Calculated properties

Compound & Symmetry & System & Theory & Optical gap (first bright exciton, SOC-corrected) [eV] \\
\hline
HfTi3O8 & P-4m2 & gap: G0W0 & derived from HSE06+D3, and from the Bethe-Salpeter equation (on r²SCAN's bands, from G0W0's gap), with any spin-orbit correction & 3.91 \\